DFT results

* alpha-manganese dioxide: r2SCAN+U+rVV10 net magnetization 0.00 μB per atom
* hexagonal lithium zinc antimonide: DFT (r2SCAN) net magnetization 0.00 μB per atom
* MgRuGa (Cmcm, #63): DFT (r2SCAN) net magnetization 0.00 μB per atom
* La8Ag7CuO16 (P-1, #2): r2SCANh net magnetization 0.00 μB per atom
* bismuth oxyselenide (I4/mmm, #139): r2SCAN+rVV10 net magnetization 0.00 μB per atom
* Zr6Rh7Ga16 (Fm-3m): DFT (PBEsol) net magnetization 0.00 μB per atom
* SrTi2Bi2O (P4/mmm): DFT (PBEsol) net magnetization 0.00 μB per atom
* Ba3Fe2O6 (I4/mmm, #139): r2SCAN+U net magnetization 0.00 μB per atom
* Nb5Te4 (I4/m, #87): r2SCAN+rVV10 net magnetization 0.00 μB per atom
* Sr2Au6Si3 (R-3c): DFT (r2SCAN) net magnetization 0.00 μB per atom
* tetradymite-type Bi2Te2Se (R-3m): rev-vdW-DF2 net magnetization 0.00 μB per atom
* YZrBi (I4/mmm, #139): r2SCAN+rVV10 net magnetization 0.00 μB per atom